First-principles data

[r²SCAN] orthorhombic LaZn5Ga7 [Imm2, orthorhombic]: plasma frequency = 6.19 eV, root-mean-square Fermi velocity = 8.65 ×10⁵ m/s, product of electrical resistivity ρ and carrier mean free path λ = 11.8 ×10⁻¹⁶ Ω m², minimum plasma energy ħω_p = 6.10 eV, max. plasma freq. = 6.30 eV, product of resistivity and electron mean free path along the most favourable axis = 11.5 ×10⁻¹⁶ Ω m²